First-principles data

| crystal | symmetry | case | theory | remark | result |
|---|---|---|---|---|---|
| single aluminum solute atom on a substitutional site 1.2 Å below the (110) surface of rhodium | - | - | rev-vdW-DF2 | this method missed its lab check on pure metals; reference state: run without spin, though it may be magnetic | E_segr from a like site at 5.2 Å depth to this site (negative if exothermic) -0.23 eV |
| TiN | Fm-3m | B dopant at an N lattice site, cation-plane coherent TB on (111), | RPBE on r²SCAN geometries | not checked against measurements; the reference site may not be converged | ΔE_seg (site adjacent to the fault plane, nearest position, negative = segregation favored) -0.002 eV; E_seg at the most stable site near the fault, negative for binding -0.027 eV |
| SiC | P6_3mc | phosphorus occupying the silicon site at a triple Shockley fault with (5,3) stacking on the (0001) plane, 4H polytype, Zhdanov notation read towards the Si face, charge state +1 | r²SCAN (VASP) | not checked against measurements; uncertain by about 0.01 eV from the potential step across the fault | energy change on moving the guest from a bulk cubic site on its lower-energy side of the polar fault to the site nearest the fault plane (negative if bound) 0.164 eV; energy change on moving the guest from a bulk cubic site on its lower-energy side of the polar fault to the lowest-energy site near the fault (negative if bound) 0.097 eV |
| InAs | F-43m | helium interstitial at a coherent twin boundary (CTB) lying on (111), rotational twin, defect charge q = 0 | HSE06 on r²SCAN geometries | not checked against measurements | minimum segregation energy over the fault sites (E_seg < 0 when bound) -0.166 eV |
| Ir | Fm-3m | Ta on Ir's site at the intrinsic stacking fault on (111) | r²SCAN | not checked against measurements | ΔE_seg (site adjacent to the fault plane, nearest position, negative = segregation favored) -0.334 eV |
| Re | P6_3/mmc | substitutional Se solute on the Re site at the (0001) deformation fault (I2) | RPBE on r²SCAN geometries | not checked against measurements; the reference site may not be converged | ΔE_seg (site adjacent to the fault plane, nearest position, negative = segregation favored) 0.200 eV; E_seg at the most stable site near the fault, negative for binding -0.074 eV |
| Sb substituting for one Ir atom at a depth of 0.6 Å in Si-terminated IrSi(011) | - | unit cell with b < a < c, Sb leaves the site during geometry optimization | RPBE on rescaled rev-vdW-DF2 geometries | the same calculation in rev-vdW-DF2 missed its lab check on pure metals; metastable, as the impurity lies lower away from the site; reference state: a whole plane shifted sideways, so it may depend on the slab's size; reference state: metastable, as a structure with a displaced host atom lies lower | E_segr from a like site at 3.5 Å depth to this site (negative if exothermic) -2.22 eV |
| W | Im-3m | In on W's site at the coherent twin boundary on (112) | PBEsol on r²SCAN geometries | not checked against measurements | ΔE_seg (site adjacent to the fault plane, nearest position, negative = segregation favored) -0.146 eV; E_seg at the most stable site near the fault, negative for binding -0.330 eV |
| Pt | Fm-3m | Sb on Pt's site at the coherent twin boundary on (111) | RPBE on r²SCAN geometries | not checked against measurements | ΔE_seg (site adjacent to the fault plane, nearest position, negative = segregation favored) -0.090 eV |
| AlP | F-43m | Cd_Al at the (111) intrinsic stacking fault, q = -1 | PBEsol on rescaled r²SCAN geometries (VASP) | not checked against measurements; uncertain by about 0.005 eV from the potential step across the fault | dopant segregation energy at the site closest to the fault plane, taken from the side of the polar fault with the lower dopant energy, negative values meaning segregation is favored 0.013 eV; dopant segregation energy at the most favorable site near the fault, taken from the side of the polar fault with the lower dopant energy, negative values meaning segregation is favored -0.016 eV |
| ZnTe | F-43m | Ag_Zn at the (111) intrinsic stacking fault, q = -1 | PBEsol on r²SCAN geometries | not checked against measurements | dopant segregation energy at the site closest to the fault plane, taken from the side of the polar fault with the lower dopant energy, negative values meaning segregation is favored 0.005 eV |
| one silver atom incorporated in delta-phase Ni2Si at the nickel lattice site 0.7 Å below the (100) surface terminated by nickel | - | unit cell with b < a < c, Ag leaves the site during geometry optimization | rev-vdW-DF2 | this method missed its lab check on pure metals | E_segr from a like site at 3.8 Å depth to this site (negative if exothermic) -1.20 eV |
| AlN | P63mc | Te on N's site at the inversion domain boundary of the type IDB* on (10-10), charge +1 | PBEsol on r²SCAN geometries | not checked against measurements | ΔE_seg (site adjacent to the fault plane, nearest position, negative = segregation favored) 0.133 eV; E_seg at the most stable site near the fault, negative for binding -0.105 eV |
| TaSi2 | P6_222 | V_Si at the (0001) stacking fault (SF), one half-crystal displaced by 1/6[2-1-10] relative to the other | RPBE on r²SCAN geometries | not checked against measurements | ΔE_seg (site adjacent to the fault plane, nearest position, negative = segregation favored) 0.099 eV |
| Ru | P6_3/mmc | substitutional Sb solute on the Ru site at the (0001) deformation fault (I2) | RPBE on r²SCAN geometries | not checked against measurements; the reference site may not be converged | ΔE_seg (site adjacent to the fault plane, nearest position, negative = segregation favored) -0.775 eV |
| ZnO | P6_3mc | Sb substituting for O at an IDB*-type inversion domain boundary on (10-10), q = -1 | HSE06 on r²SCAN geometries | not checked against measurements | ΔE_seg (site adjacent to the fault plane, nearest position, negative = segregation favored) 0.150 eV; E_seg at the most stable site near the fault, negative for binding -0.063 eV |
| Si | Fd-3m | Bi substituting for Si at an extrinsic stacking fault (ESF) on (111), charge state 0, with its electron or hole retained, as under heavy doping | r²SCAN (VASP) | not checked against measurements | ΔE_seg (site adjacent to the fault plane, nearest position, negative = segregation favored) -0.011 eV; E_seg at the most stable site near the fault, negative for binding -0.042 eV |
| Nb | Im-3m | Be replacing Nb at the coherent twin interface with (112) twin plane, after in-plane rigid-body translation from the ideal configuration | PBEsol on r²SCAN geometries | not checked against measurements; the reference site may not be converged | ΔE_seg (site adjacent to the fault plane, nearest position, negative = segregation favored) -0.120 eV |
| Ge | Fd-3m | O substituting for Ge at an extrinsic stacking fault (ESF) on (111), q = 0 | PBEsol on rescaled r²SCAN geometries (VASP) | not checked against measurements | ΔE_seg (site adjacent to the fault plane, nearest position, negative = segregation favored) -0.071 eV; E_seg at the most stable site near the fault, negative for binding -0.090 eV |
| GaSb | F-43m | Mg_Ga at the (110) APB, q = -1 | HSE06 on r²SCAN geometries (VASP) | not checked against measurements | ΔE_seg (site adjacent to the fault plane, nearest position, negative = segregation favored) 0.463 eV; E_seg at the most stable site near the fault, negative for binding -0.032 eV |
| Ni in place of one Si atom 3.0 Å below the Co/Si-terminated CoSi(100) surface | - | - | r²SCAN+rVV10 on rescaled rev-vdW-DF2 geometries | the same calculation in rev-vdW-DF2 missed its lab check on pure metals; the slab may have a lower magnetic state | E_segr from a like site at 4.4 Å depth to this site (negative if exothermic) -0.01 eV |
| Ta | Im-3m | Ru on Ta's site at the top of the slip by 1/2[1-11] on (110) | r²SCAN | not checked against measurements | ΔE_seg (site adjacent to the fault plane, nearest position, negative = segregation favored) 0.262 eV; E_seg at the most stable site near the fault, negative for binding 0.017 eV; Δγ per 1% of sites (dilute random solution estimate) 17.1 mJ/m² |
| AlAs | F-43m | interstitial Li at the intrinsic stacking fault on (111), charge +1 | r²SCAN | not checked against measurements | minimum segregation energy over sites in the planar fault, for the side of the polar fault on which the defect has the lower energy, negative if bound to the fault 0.076 eV; dopant segregation energy at the most favorable site near the fault, taken from the side of the polar fault with the lower dopant energy, negative values meaning segregation is favored -0.003 eV |
| AlSb | F-43m | Ge_Sb at the (111) intrinsic stacking fault, q = -1 | PBEsol on rescaled r²SCAN geometries (VASP) | not checked against measurements; uncertain by about 0.005 eV from the potential step across the fault | dopant segregation energy at the site closest to the fault plane, taken from the side of the polar fault with the lower dopant energy, negative values meaning segregation is favored 0.031 eV; dopant segregation energy at the most favorable site near the fault, taken from the side of the polar fault with the lower dopant energy, negative values meaning segregation is favored 0.010 eV |
| AlRu | Pm-3m | Pd_Ru at the (110) APB, shift vector 1/2[1-11], laterally offset from the ideal fault structure | r²SCAN | not checked against measurements | ΔE_seg (site adjacent to the fault plane, nearest position, negative = segregation favored) 0.641 eV; E_seg at the most stable site near the fault, negative for binding -0.027 eV |
| RhAl | Pm-3m | Ru on Al's site at the antiphase boundary on (110), with a shift of 1/2[1-11], after sliding sideways from the ideal structure | r²SCAN | not checked against measurements | ΔE_seg (site adjacent to the fault plane, nearest position, negative = segregation favored) -0.524 eV |
| CdTe | F-43m | Ca on Cd's site at the intrinsic stacking fault on (111), charge 0 | r²SCAN | not checked against measurements | ΔE_seg (site adjacent to the fault plane, nearest position, negative = segregation favored) -0.041 eV; Δγ per 1% of sites (dilute random solution estimate) -0.6 mJ/m² |
| Mo | Im-3m | As on Mo's site at the coherent twin boundary on (112) | RPBE on r²SCAN geometries | not checked against measurements | ΔE_seg (site adjacent to the fault plane, nearest position, negative = segregation favored) -0.156 eV; E_seg at the most stable site near the fault, negative for binding -0.342 eV |
| Au | Fm-3m | Rh on Au's site at the coherent twin boundary on (111) | RPBE on r²SCAN geometries | not checked against measurements | ΔE_seg (site adjacent to the fault plane, nearest position, negative = segregation favored) 0.054 eV; E_seg at the most stable site near the fault, negative for binding 0.034 eV |
| ScAl3 | Pm-3m | Ni_Al at the (111) APB, one half-crystal displaced by 1/2[1-10] relative to the other | RPBE on rescaled r²SCAN geometries (VASP) | not checked against measurements | ΔE_seg (site adjacent to the fault plane, nearest position, negative = segregation favored) 0.277 eV; E_seg at the most stable site near the fault, negative for binding 0.111 eV |
| B in place of one Al atom in the top plane of the Al-terminated θ-CuAl2(001) surface | - | B relaxes off the site | BEEF-vdW on rescaled rev-vdW-DF2 geometries | the same calculation in rev-vdW-DF2 missed its lab check on pure metals; reference state: run without spin, though it may be magnetic | E_segr from a like site at 4.7 Å depth to this site (negative if exothermic) -0.71 eV |
| GaN | P6_3mc | iron replacing gallium at the prismatic stacking fault on the (11-20) plane, fault vector 1/2[1-101], defect charge q = 0 | PBEsol on r²SCAN geometries | not checked against measurements | ΔE_seg (site adjacent to the fault plane, nearest position, negative = segregation favored) -0.136 eV |